First-principles data

substitutional N at a site 2.1 Å below the Ru(0001) surface, nitrogen relaxes away from the ideal site; rev-vdW-DF2 (remark: this method missed its lab check on pure metals); ΔE_sub (N from NH₃(g) − 3/2 H₂(g), Ru to Ru(s)) 3.58 eV; E_seg (vs. equivalent site 4.2 Å deep, negative when this site is preferred) -0.52 eV
As substituting for one Ni atom at a depth of 0.3 Å in Ni/Si-terminated NiSi(111), As relaxes to an off-site position, axes chosen so that b < a < c; BEEF-vdW on rescaled rev-vdW-DF2 geometries (remark: the same calculation in rev-vdW-DF2 missed its lab check on pure metals); formation energy of substitutional As on the Ni site relative to AsH₃(g) − 3/2 H₂(g) and ferromagnetic Ni(s) -0.36 eV
Mg_Si in CoSi(100) (Co/Si-terminated, site depth 0.6 Å); BEEF-vdW on rescaled rev-vdW-DF2 geometries (remark: the same calculation in rev-vdW-DF2 missed its lab check on pure metals; the clean slab may be magnetic); Mg-for-Si substitution energy vs. solid magnesium and silicon 0.95 eV
substitutional Ni on one Si site 0.4 Å below the Si-terminated NbSi₂(10-12) surface, nickel relaxes away from the ideal site; rev-vdW-DF2 (remark: this method missed its lab check on pure metals); E_f(Ni_Si) referenced to solid Si and FM bulk Ni 1.21 eV; E_seg (vs. equivalent site 4.1 Å deep, negative when this site is preferred) -0.07 eV
B_Mo in MoSi₂(10-11) (hexagonal, Si termination, site depth 1.7 Å), boron relaxes away from the ideal site; RPBE on rescaled rev-vdW-DF2 geometries (remark: the same calculation in rev-vdW-DF2 missed its lab check on pure metals); ΔE_sub (B from BH₃(g) − 3/2 H₂(g), Mo to Mo(s)) 1.80 eV
(100) face of molybdenum with one titanium atom incorporated substitutionally in its first atomic layer; r2SCAN+rVV10 on rescaled rev-vdW-DF2 geometries (remark: the same calculation in rev-vdW-DF2 missed its lab check on pure metals; a whole plane shifted sideways, so it may depend on the slab's size); Ti-for-Mo substitution energy vs. solid titanium and molybdenum -1.05 eV; E_seg (vs. equivalent site 4.6 Å deep, negative when this site is preferred) -0.50 eV
Al-terminated θ-CuAl₂(001) surface with one Al atom at 2.3 Å depth replaced by N, nitrogen relaxes away from the ideal site; r2SCAN+rVV10 on rescaled rev-vdW-DF2 geometries (remark: the same calculation in rev-vdW-DF2 missed its lab check on pure metals; metastable, as a structure with a displaced host atom lies lower); ΔE_sub (N from NH₃(g) − 3/2 H₂(g), Al to Al(s)) 1.11 eV
substitutional As at a site 1.2 Å below the Cu(110) surface, arsenic relaxes away from the ideal site; rev-vdW-DF2 (remark: this method missed its lab check on pure metals); ΔE_sub (As from AsH₃(g) − 3/2 H₂(g), Cu to Cu(s)) -1.10 eV; E_seg (vs. equivalent site 3.7 Å deep, negative when this site is preferred) -0.60 eV